Within r2SCAN+rVV10, RbGeSb [#186] (non-spin-polarized) is found to have a calculated smallest direct band-gap energy E_g,dir of 0.46 eV.
NaLaTa2O7 [#119] was studied in DFT (r2SCAN), where its density ρ equals 6.54 g cm⁻³, its formation energy ΔE_cp relative to the most competing phases equals 58 meV atom⁻¹ and its cohesive energy of the solid equals 6.89 eV per atom.
TlRuO3 [R-3] was studied in hybrid DFT (HSE06), where its calculated smallest direct band-gap energy E_g,dir equals 2.16 eV and its density ρ equals 6.06 g cm⁻³.
LiAgTe2F10 [#13] was studied in r2SCAN+D4, where its V/N equals 14.5 Å^3/atom.
Within G0W0 with the Bethe-Salpeter equation (from r2SCAN), Li2WO4·H2O [#13] is found to have a calculated optical band gap (G0W0-BSE) of 4.35 eV, a lowest direct excitonic transition energy from G₀W₀ and the Bethe–Salpeter equation of 4.40 eV and a calculated exciton binding energy E_b accounted for in the optical band gap of 1.86 eV.
Within DFT (r2SCAN), Sn2PI [R-3m] is found to have a total magnetic moment per atom of 0.00 Bohr magnetons per atom.
KBa4BiP2 [#15] (non-spin-polarized) was studied in r2SCAN+rVV10, where its shear modulus μ equals 10 GPa and its Young's modulus (Y) equals 27 GPa.
GeP [#123] was studied in r2SCAN+D4, where its density ρ equals 4.85 g cm⁻³ and its DOS at the Fermi level equals 0.243 per eV per atom. Measurements on GeP (tetragonal high-pressure phase (distorted NaCl), quenched, I4mm) find a density of 4.9 g/cm³ (X-ray density).
YHfSbO6 [#149] was studied in DFT (r2SCAN), where its density ρ equals 6.77 g cm⁻³, its formation energy ΔE_cp relative to the most competing phases equals 74 meV atom⁻¹ and its cohesive energy of the solid equals 6.29 eV per atom.
Within DFT (r2SCAN), Na3GaP2 [#122] is found to have an E_f of -0.46 eV per atom.
Within DFT (r2SCAN), Na6UMg2P [#59] is found to have a density ρ of 2.30 g cm⁻³, a formation energy ΔE_cp relative to the most competing phases of 108 meV atom⁻¹, a cohesive energy of the solid of 2.03 eV per atom and a DOS at the Fermi level of 0.52 per eV per atom.
Pb2Mn3(HPO4)2(PO4)2 [#14] was studied in PBEsol+DMFT at 600 K, where its relative spectral weight of the magnetic ions at the poorer edge of that gap equals 0.0 %.